First-principles data

[DFT-HSE06] CdI2, sheet: calculated minimum direct band gap = 3.745 eV
[GW (G0W0@PBEsol)] InAlO3 [P63/mmc, #194], cell parameters taken from InGaO3: calculated minimum direct band gap = 3.832 eV
[revPBE+SOC] zinc-blende SnC, pressure: 12 GPa: calculated minimum direct band gap = 1.032 eV
[HSE06@PBE] CdZnGa4O8 [F-43m], at 5 GPa: calculated minimum direct band gap = 3.784 eV
[DFT (LDA)] Ge3Si3N8 [P-6]: calculated minimum direct band gap = 3.289 eV
[HSE03] ordered Hf0.5Ti0.5O2 [P-4m2, #115]: calculated minimum direct band gap = 3.745 eV
[HSE06@PBE] calcite CaCO3 [R-3c]: calculated minimum direct band gap = 7.414 eV
[GLLB-SC] BaBiO2Br [I4mm], +2% uniaxial strain along [110]: calculated minimum direct band gap = 4.273 eV